Compound; System; Method; Remark; Mean O K-edge onset energy of the 3 sites coordinated by 1 In and 1 Ga (at a cross section of 0.25 Mb, 1 eV broadening, aligned to the experimental ZnO peak) [eV]; Mean O K-edge onset energy of the 3 sites coordinated by 1 In and 2 Zn (at a cross section of 0.25 Mb, 1 eV broadening, aligned to the experimental ZnO peak) [eV]; 16-site mean of the normalised first moment M1/M0 of the O K-edge XAS (528–548 eV integration window, 1 eV broadening, calibrated against the measured ZnO peak) [eV]; Centroid energy Ec of the O K-edge X-ray absorption spectrum (integration window 528–548 eV, 1 eV broadening, measured ZnO peak as energy calibrant, smallest value for 16 sites) [eV]; Centre of gravity of the oxygen K-edge X-ray absorption from 528 to 548 eV, with 1 eV broadening and the energy scale set by the measured ZnO peak, largest of 16 site values [eV]; 1σ width of the distribution of O K-edge spectral centroids over 16 absorbing sites [eV]
InGaZnO4 in a low-density amorphous state at 5.24 g/cm³; hydroxyl's O at interstitial H (charge +1); r2SCAN with half a core hole; "such values missed their lab check; a learned potential made the glass; some sites aren't minima in HSE06; some sites include a lasting rearrangement of the glass"; 533.63; 533.78; 540.06; 539.68; 540.62; 0.28